4H-SiC, Cu_{Si} defect, lattice site of multiplicity 2 and Wyckoff letter b, bonded to 4 C, bond lengths averaging 1.89 Å
functional: DFT-HSE06
remark: this method missed its lab check on levels
zero phonon line (hole capture at charge -2): 1.86 eV
relaxation energy (hole capture at charge -2): 0.26 eV
mean phonon energy (hole capture at charge -2): 87 meV
lower bound on the Huang Rhys factor (hole capture at charge -2): 3.0
classical barrier to nonradiative capture (hole capture at charge -2): 2.45 eV
emission peak if radiative (hole capture at charge -2): 1.60 eV

rutile MgF2 in P42/mnm, Ir on Mg's site
functional: DFT-HSE06
zero phonon line (hole capture at charge 0): 5.76 eV
relaxation energy (hole capture at charge 0): 2.51 eV
mean phonon energy (hole capture at charge 0): 50 meV
lower bound on the Huang Rhys factor (hole capture at charge 0): 49.7
classical barrier to nonradiative capture (hole capture at charge 0): 1.06 eV
emission peak if radiative (hole capture at charge 0): 3.25 eV